[r²SCAN+rVV10] β-SeO2 in Pmc21, Cr substituting for Se (site 2 of 2), 1 in 8: average distance from the dopant site to its 3 nearest neighbors = 1.759 Å, per-atom volume change ΔV/V_0 = 4.533 %
[r²SCAN] WSTe in F-43m, Cl substituting for S, 1 in 16: average distance from the dopant site to its 3 nearest neighbors = 2.426 Å
[r²SCAN] Sb5Se8 in F-43m, Cl atom occupying a Se lattice site (ClSe) (3-fold site), 1 in 32: average distance from the dopant site to its 3 nearest neighbors = 2.953 Å
[HSE] AcPtI, Br substituting for I in a sheet, 5.56% Br: average distance from the dopant site to its 3 nearest neighbors = 3.224 Å